Calculated properties

Formula, Space group, Theory, Computed E_onset − Eg [eV], Direct absorption onset at α = 10 μm⁻¹ [eV], Direct-transition absorption coefficient α(589 nm) [per μm], "Ideal solar cell efficiency η (thickness L = 0.5 μm, direct absorption) [%]"
rhombohedral Co2 Fe3 Mn1 O24 P6, No. 146, r2SCAN+U shifted to the HSE06 gap, 0.06, 1.86, 9.2, 28.0
Tl2BaNbCl8, P2/m, r2SCAN+rVV10 shifted to the HSE06 gap, 1.28, 3.31, 0.25, 4.2